Calculated properties

Task: estimate the SevenNet-0 (machine-learned potential) result for A15 Cr3Rh [Pm-3n] (+1.5% shear strain between [110] and [001]).
Answer: energy relative to the unstrained cell 0.120 meV/atom and shear stress 0.205 GPa

Task: estimate the PET-OMat-S (machine-learned potential) result for TiPt8 [I4/mmm] (-0.5% uniaxial strain along [001]).
Answer: energy relative to the unstrained cell 0.144 meV/atom and uniaxial stress, positive in tension -0.612 GPa

Q: What does PET-OMat-S (machine-learned potential) give for Ba6Se4S [C2/m] (+2% biaxial strain in the (100) plane)?
A: The energy relative to the unstrained cell is 4.950 meV/atom and the mean in-plane stress, positive in tension is 0.980 GPa.

Q: What does r2SCAN give for Mg2Sc2Li [I4/mmm] (+2% biaxial strain in the (100) plane)?
A: The energy relative to the unstrained cell is 3.340 meV/atom and the mean in-plane stress, positive in tension is 1.353 GPa.

Task: estimate the LDA result for Pb3SSe2 [P-3m1] (+0.75% biaxial strain in the (0001) plane).
Answer: energy relative to the unstrained cell 0.796 meV/atom and mean in-plane stress, positive in tension 0.645 GPa

Q: What does PBEsol give for Sc2Te3 [Fddd] (+3.6% shear strain between [100] and [001])?
A: The energy relative to the unstrained cell is 3.473 meV/atom and the shear stress is 1.083 GPa.

Task: estimate the MEAM (force field) result for cubic NbC (+0.8% biaxial strain in the (110) plane).
Answer: energy relative to the unstrained cell 2.841 meV/atom and mean in-plane stress, positive in tension 4.753 GPa

Q: What does CHGNet 0.3.0 (machine-learned potential) give for cubic SrVO3 (+1.5% uniaxial strain along [110], other dimensions held)?
A: The energy relative to the unstrained cell is 1.555 meV/atom and the uniaxial stress, positive in tension is 2.853 GPa.

Task: estimate the PBEsol result for Sr3BiO6 [R-3] (-0.5% uniaxial strain along [0001]).
Answer: energy relative to the unstrained cell 0.160 meV/atom and uniaxial stress, positive in tension -0.443 GPa

Q: What does r2SCAN give for MgCd3Se4 [C2/m] (+2% uniaxial strain along [100])?
A: The energy relative to the unstrained cell is 2.326 meV/atom and the uniaxial stress, positive in tension is 1.786 GPa.

Task: estimate the OFR2 result for In2Al4As5Bi [P3m1] (-2.25% biaxial strain in the (0001) plane).
Answer: energy relative to the unstrained cell 12.32 meV/atom and mean in-plane stress, positive in tension -3.233 GPa

Q: What does HSEsol give for HfTa [Pm-3m] (-2.25% biaxial strain in the (001) plane) (remark: doubtful)?
A: The energy relative to the unstrained cell is -7.242 meV/atom.

Q: What does PBEsol give for antiperovskite FeCo3N (+1.2% uniaxial strain along [110])?
A: The energy relative to the unstrained cell is 1.254 meV/atom and the uniaxial stress, positive in tension is 3.332 GPa.

Task: estimate the r2SCAN result for CsNaOsO4 [I-4] (-1% uniaxial strain along [001]).
Answer: energy relative to the unstrained cell 0.164 meV/atom and uniaxial stress, positive in tension -0.163 GPa

Q: What does PET-MAD-S 1.6 (machine-learned potential) give for Y6Ag4AlGa [C2/m] (+2.4% biaxial strain in the (010) plane, other dimensions held)?
A: The energy relative to the unstrained cell is 12.31 meV/atom and the mean in-plane stress, positive in tension is 3.315 GPa.

Q: What does Stillinger-Weber (force field) give for Hg4ZnSeTe4 [R3m] (-1% uniaxial strain along [0001])?
A: The energy relative to the unstrained cell is 0.492 meV/atom and the uniaxial stress, positive in tension is -0.501 GPa.

Q: What does PET-MAD-S 1.6 (machine-learned potential) give for B19 TiPt (+2% biaxial strain in the (100) plane)?
A: The energy relative to the unstrained cell is 11.45 meV/atom and the mean in-plane stress, positive in tension is 5.537 GPa.

Task: estimate the MACE-MPA-0 (machine-learned potential) result for Na2CuSbS4 [Amm2] (-1.5% biaxial strain in the (001) plane) (remark: doubtful: it relaxed to a cell whose proportions differ from the given one's by over 8%).
Answer: energy relative to the unstrained cell 0.782 meV/atom and mean in-plane stress, positive in tension -0.352 GPa

Task: estimate the Stillinger-Weber (force field) result for CdHgSSe [Ima2] (+2% biaxial strain in the (001) plane).
Answer: energy relative to the unstrained cell 5.630 meV/atom and mean in-plane stress, positive in tension 1.674 GPa

Task: estimate the PET-OMat-S (machine-learned potential) result for rhombohedral perovskite KNbO3 (+1% biaxial strain in the (10-10) plane).
Answer: energy relative to the unstrained cell 0.474 meV/atom and mean in-plane stress, positive in tension 0.863 GPa

Q: What does SevenNet-l3i5+D3(BJ) (machine-learned potential) give for Ca2Cu2ZnO2S2 [I4/mmm] (+3% biaxial strain in the (100) plane, other dimensions held)?
A: The energy relative to the unstrained cell is 15.96 meV/atom and the mean in-plane stress, positive in tension is 5.507 GPa.

Q: What does r2SCAN+D3(BJ)+SOC give for pyrite PtN2 (+0.8% biaxial strain in the (001) plane)?
A: The energy relative to the unstrained cell is 3.105 meV/atom and the mean in-plane stress, positive in tension is 6.587 GPa.

Q: What does PET-OMat-S (machine-learned potential) give for LaCoGe3 [I4mm] (+2% biaxial strain in the (001) plane)?
A: The energy relative to the unstrained cell is 8.410 meV/atom and the mean in-plane stress, positive in tension is 3.387 GPa.

Q: What does rev-vdW-DF2 give for CS2 [Pa-3] (-1.6% biaxial strain in the (001) plane)?
A: The energy relative to the unstrained cell is 0.509 meV/atom and the mean in-plane stress, positive in tension is -0.104 GPa.

Q: What does PET-OMat-S (machine-learned potential) give for TaW3Mo4Ru4Pt4 [Immm] (-4.5% biaxial strain in the (001) plane)?
A: The energy relative to the unstrained cell is 100.1 meV/atom and the mean in-plane stress, positive in tension is -25.10 GPa.

Task: estimate the r2SCAN+D4 result for C6H4ClNO [P21] (-2% biaxial strain in the (100) plane).
Answer: energy relative to the unstrained cell 0.534 meV/atom and mean in-plane stress, positive in tension -0.371 GPa

Q: What does PET-OMAD-S (machine-learned potential) give for ordered WSi1.5Ge0.5 [Amm2] (-2.4% uniaxial strain along [100])?
A: The energy relative to the unstrained cell is 10.65 meV/atom and the uniaxial stress, positive in tension is -10.55 GPa.

Q: What does PBEsol give for Rb3KCu2Sb2 [Pm] (-3.6% uniaxial strain along [100])?
A: The energy relative to the unstrained cell is 1.594 meV/atom and the uniaxial stress, positive in tension is -0.392 GPa.

Task: estimate the r2SCAN result for In2Ge2O7 [Fd-3m] (+1.5% biaxial strain in the (111) plane).
Answer: energy relative to the unstrained cell 4.094 meV/atom and mean in-plane stress, positive in tension 4.391 GPa

Task: estimate the PET-OMAD-S (machine-learned potential) result for In6N5As [P31m] (-1.6% uniaxial strain along [11-20]).
Answer: energy relative to the unstrained cell 1.780 meV/atom and uniaxial stress, positive in tension -2.019 GPa

Q: What does PET-OMat-S (machine-learned potential) give for Pt7Ge [Fm-3m] (+2% uniaxial strain along [110], other dimensions held)?
A: The energy relative to the unstrained cell is 5.027 meV/atom and the uniaxial stress, positive in tension is 4.809 GPa.

Task: estimate the CHGNet 0.3.0 (machine-learned potential) result for V4ZnAlC2 [P-6m2] (+3% uniaxial strain along [1-100]).
Answer: energy relative to the unstrained cell 4.257 meV/atom and uniaxial stress, positive in tension 3.788 GPa